Simulation summary

HSE06 predicts that Ni5GaBi (P4/mmm, No. 123) has a density of states N(E) averaged over approximately E_F ± 0.4 eV of 0.270 states/eV per atom. HSE06 predicts that the (10-10) surface of FeCo3 (P-3m1, No. 164) (10.6 Å film) has a density of states N(E) averaged over approximately E_F ± 0.2 eV of 0.284 states/eV per atom, a spin polarization near the Fermi level of -29.75 % and a largest on-site spin moment of 3.256 μB.